1. Ba3SiBr2 (No. 12): DFT-HSE06 computed least direct gap 0.66 eV, computed band gap with spin-orbit coupling 0.51 eV